DFT-r2SCAN gives AlCe3 (No. 221) a first-neighbor distance r(Ce–Al) of 3.35 angstrom and a Ce–Ce nearest-neighbor distance of 3.35 angstrom.
DFT-r2SCAN gives Sr12Ba (No. 87) a Sr–Sr nearest-neighbor distance of 4.30 angstrom and a first-neighbor distance r(Ba–Sr) of 4.37 angstrom.